## Nb2TiRe (P2/m), +2.4% biaxial strain in the (001) plane, other dimensions held
DFT-PBEsol results
lowest zone-center optical phonon frequency (negative if imaginary): 138.5 cm^-1

## lead selenide, 2D sheet, +2.4% equibiaxial in-plane strain
optB88-vdW results
lowest zone-center optical phonon frequency (negative if imaginary): -44.72 cm^-1